Simulation summary

Compound; Space group; System; Method; Remark; Nearest-neighbour distance d_NN of S (neighbour: Si), charge +1 [Å]; off-centre displacement of the S atom at charge +1 [Å]; Nearest-neighbour distance d_NN of S (neighbour: Si), charge 0 [Å]; off-centre displacement of the S atom at charge 0 [Å]; Nearest-neighbour distance d_NN of S (neighbour: Si), charge -1 [Å]; off-centre displacement of the S atom at charge -1 [Å]
alpha-Si3N4; P31c, trigonal; S substituting for N (SN), Wyckoff 6c, CN = 3 (Si), d_avg = 1.73 Å; DFT-r2SCAN; this charge state isn't settled; 2.08; 0.47; 2.07; 0.95; 2.05; 0.36